First-principles data

crystal  symmetry  functional  result
HfAu₄Zn  F4̄3m, cubic  DFT-PBEsol  mass per unit volume 15.77 g/cm^3; average distance from each atom to its closest neighbor 2.831 angstrom; lattice parameter a 7.574 angstrom; Au-site bond length averaged over the 6 nearest neighbours 2.678 angstrom
Pd₇Si  Fm3̄m, cubic  DFT-PBEsol  mass per unit volume 11.23 g/cm^3; average distance from each atom to its closest neighbor 2.724 angstrom; lattice parameter a 7.705 angstrom; Pd-site bond length averaged over the 12 nearest neighbours 2.724 angstrom